Computed values

SCAN run on ZrOHCl [Pmm2], +0.8% biaxial strain in the (001) plane finished: electronic DOS in a window of about ±0.2 eV centered on the Fermi energy = 0.494 states/eV per atom, mean Fermi velocity ⟨v_F⟩ = 2.237 10⁵ m/s
PBE+D3(BJ) run on BiAlO3 [R-3], +1.2% biaxial strain in the (0001) plane finished: strain energy = 2.592 meV atom⁻¹, ⟨σ_∥⟩ (tension positive) = 2.609 GPa